The B–vacancy complex (B<sub>N</sub>–V<sub>N</sub>) in hexagonal BN (at the measured lattice, charge 0, spin 1/2, about Cs symmetry, nucleus: B with 2 N at 1.43 to 1.46 Å, 3.56 Å from the atom with the most spin) was studied in r2SCAN on HSE06 geometries (remark: in a test radical the isotropic part was over 25% off the all-electron value), where its isotropic ¹¹B hyperfine coupling constant equals -6.78 MHz and its A<sub>dip</sub>(¹¹B) (A∥ = A<sub>iso</sub> + 2A_dip) equals 1.23 MHz.